Calculated properties

Crystal; Symmetry; Functional; Remark; Formation energy [eV/atom]
ordered Mg₀.₅Cd₀.₅SnO₂; Pm, monoclinic; r²SCAN+D3(BJ); doubtful: it includes the strain energy of another functional's geometry; -1.66
Sc3YAlN5; R3m; WC; doubtful: it includes the strain energy of another functional's geometry; -2.04
CsCuO; Cmcm, orthorhombic; GGA-PBE; -; -0.94
A15 V₃Sb; Pm3̄n, cubic; GGA-PBEsol; doubtful: it includes the strain energy of another functional's geometry; -0.27
ScSb₃Se₃Te₃; Cm, monoclinic; PET-MAD-S 1.6 (machine-learned potential); doubtful: it includes the strain energy of another functional's geometry; -0.45
Sm₂Cr₂Fe₁₅; R3̄m, rhombohedral; GGA-PBE; -; 0.04
LaCuMo₂O₆; P4/mmm, tetragonal; r²SCAN+D3(BJ); -; -2.05
CoNi₃GeSi₃; Pm, monoclinic; GGA-PBEsol; -; -0.54